Computed values

Ti4PtZn, (101) film, about 9 Å thick, with Hf for the outermost Ti by HSE → density of states within about 0.2 eV of the Fermi level 0.657 states/eV per atom
MgTl2Cl4 (#12) by HSE → mean electron effective mass 0.94 electron masses
Hf2CrN3 (#71) by PBEsol+DMFT → largest lasting moment of a d shell in the paramagnet 2.128 μB, largest instantaneous moment of a d shell 2.617 μB
BaPdZn2 (R3m), (11-20) surface, 8.8 Å film by r²SCAN → mean distance to the nearest neighbour 2.695 Å, distance between the film's outermost nuclei 7.252 Å, shortest distance between two atoms 2.496 Å